Calculated properties

Within r²SCAN+rVV10, tetragonal HfO<sub>2</sub>(001)/tetragonal BaSrTi<sub>2</sub>O<sub>6</sub>(110) [perovskite (100)] is found to have a work per unit area to separate the interface into two free surfaces of 1.54 J/m2, a shortest film–substrate distance of 1.93 angstrom and an interface dipole Δ of 0.82 eV.
Within r²SCAN+rVV10, orthorhombic TlI(111)/rhombohedral NaHoS<sub>2</sub>(0001) is found to have a work per unit area to separate the interface into two free surfaces of 0.52 J/m2, a shortest film–substrate distance of 2.87 angstrom and an interface dipole Δ of 2.31 eV.
Within r²SCAN+rVV10, α-Ti<sub>3</sub>AlC<sub>2</sub>(0001)/cubic Li<sub>2</sub>Se(111) (remark: this method failed a lab check: work of separation) is found to have a work per unit area to separate the interface into two free surfaces of 0.86 J/m2.
Within r²SCAN+rVV10, ferroelectric orthorhombic HfO<sub>2</sub>(100)/tetragonal Ba<sub>2</sub>OTe(001) is found to have a work per unit area to separate the interface into two free surfaces of 0.77 J/m2, a shortest film–substrate distance of 2.81 angstrom and an interface dipole Δ of 1.51 eV.
Within r²SCAN+rVV10, P-4m2 Ga2AsP(100) [zincblende (110)] on R-3m Ca2PI(10-11) is found to have a work per unit area to separate the interface into two free surfaces of 0.48 J/m2, a shortest film–substrate distance of 2.27 angstrom and an interface dipole Δ of 1.03 eV.
Within r²SCAN+rVV10, NaCl-type ThGe(100)/monoclinic NbAs<sub>2</sub>(10-1) is found to have a work per unit area to separate the interface into two free surfaces of 1.50 J/m2, a shortest film–substrate distance of 2.40 angstrom and a work function difference (film minus the substrate) of -1.19 eV.
Within r²SCAN+rVV10, tetragonal ThOS(001)/hexagonal CdS(10-10) is found to have a work per unit area to separate the interface into two free surfaces of 0.60 J/m2, a shortest film–substrate distance of 2.67 angstrom and an interface dipole Δ of -0.09 eV.
Within r²SCAN+rVV10, monoclinic Ni<sub>3</sub>Sn<sub>4</sub>(001)/tetragonal Cu<sub>2</sub>CdGeSe<sub>4</sub>(001) (remark: this method failed a lab check: work of separation) is found to have a work per unit area to separate the interface into two free surfaces of 0.87 J/m2.
C15 LuIr<sub>2</sub>(110)/cubic YZn(110) was studied in r²SCAN+rVV10, where its work per unit area to separate the interface into two free surfaces equals 3.88 J/m2, its shortest film–substrate distance equals 2.43 angstrom and its work function difference (film minus the substrate) equals 0.77 eV.
rhombohedral SrCN<sub>2</sub>(01-12)/cubic AlAs(110) was studied in r²SCAN+rVV10, where its work per unit area to separate the interface into two free surfaces equals 1.15 J/m2, its shortest film–substrate distance equals 2.04 angstrom and its interface dipole Δ equals -3.16 eV.
rhombohedral InSe(0001)/hexagonal InN(0001)A was studied in r²SCAN+rVV10, where its work per unit area to separate the interface into two free surfaces equals 0.80 J/m2, its shortest film–substrate distance equals 1.95 angstrom and its interface dipole Δ equals 0.84 eV.
Within r²SCAN+rVV10, P-4m2 HgCdTe2(100) [zincblende (110)] on P-1 Te3SeO8(001) is found to have a work per unit area to separate the interface into two free surfaces of 0.30 J/m2, a shortest film–substrate distance of 2.49 angstrom and an interface dipole Δ of 0.72 eV.
Within r²SCAN+rVV10, Pb(111) on LaOBr(001) (matlockite structure) (remark: this method failed a lab check: a work of adhesion's change between two substrates) is found to have a reversible work per unit area to separate the interface into two free surfaces of 0.25 J/m2, a work of adhesion (capped at twice the metal surface energy) of 0.25 J/m2 and a wetting angle of 118 deg.
Rh(001) on MgGa2O4(001) (spinel structure) was studied in r²SCAN+rVV10 (remark: this method failed a lab check: a work of adhesion's change between two substrates), where its reversible work per unit area to separate the interface into two free surfaces equals 1.35 J/m2, its work of adhesion (capped at twice the metal surface energy) equals 1.35 J/m2 and its wetting angle equals 124 deg.
Within r²SCAN+rVV10, trigonal Ti<sub>6</sub>O(0001)/hexagonal MoS<sub>2</sub>(0001) (remark: this method failed a lab check: work of separation) is found to have a work per unit area to separate the interface into two free surfaces of 2.12 J/m2.
Within r²SCAN+rVV10, hexagonal MnTe(0001)/cubic InAs(111)A is found to have a work per unit area to separate the interface into two free surfaces of 1.07 J/m2, a shortest film–substrate distance of 2.57 angstrom and an interface dipole Δ of 0.97 eV.
Within r²SCAN+rVV10, tetragonal Ta<sub>2</sub>Si(101)/orthorhombic GeSe(100) (remark: this method failed a lab check: work of separation) is found to have a work per unit area to separate the interface into two free surfaces of 2.19 J/m2.
Within r²SCAN+rVV10, tetragonal TaO<sub>2</sub>(100)/rock-salt MgO(100) (remark: this method failed a lab check: work of separation) is found to have a work per unit area to separate the interface into two free surfaces of 1.43 J/m2.
Within r²SCAN+rVV10, zinc-blende BeTe(110)/cubic Ge(110) is found to have a reversible work per unit area to separate the interface into two free surfaces of 1.60 J/m2, a shortest cross-interface distance d<sub>min</sub> of 2.24 angstrom and an interface dipole Δ of -0.41 eV.
Sn(100) bonded to B-ended W<sub>2</sub>B(001) was studied in r²SCAN+rVV10, where its reversible work per unit area to separate the interface into two free surfaces equals 1.60 J/m2, its work of adhesion (capped at twice the metal surface energy) equals 1.19 J/m2, its wetting angle equals 0 deg and its separation between the metal and substrate slabs equals 1.99 angstrom.
hexagonal Sr(0001)/tetragonal Ba<sub>4</sub>As<sub>2</sub>O(001) was studied in r²SCAN+rVV10 (remark: this method failed a lab check: work of separation), where its work per unit area to separate the interface into two free surfaces equals 0.53 J/m2.
Within r²SCAN+rVV10, Pnma SrSnO3(010) on Pm-3m CsPbCl3(100) is found to have a work per unit area to separate the interface into two free surfaces of 1.17 J/m2, a shortest film–substrate distance of 2.46 angstrom and an interface dipole Δ of -0.30 eV.
Within r²SCAN+rVV10, Ag(001) bonded to PtSi(210) is found to have a reversible work per unit area to separate the interface into two free surfaces of 2.06 J/m2, a work of adhesion (capped at twice the metal surface energy) of 2.06 J/m2, a wetting angle of 54 deg and a separation between the metal and substrate slabs of 1.75 angstrom.
Within r²SCAN+rVV10, In(101) bonded to Ca-ended CaZrO<sub>3</sub>(010) (remark: this method failed a lab check: a work of adhesion's change between two substrates) is found to have a reversible work per unit area to separate the interface into two free surfaces of 0.74 J/m2, a work of adhesion (capped at twice the metal surface energy) of 0.74 J/m2 and a wetting angle of 65 deg.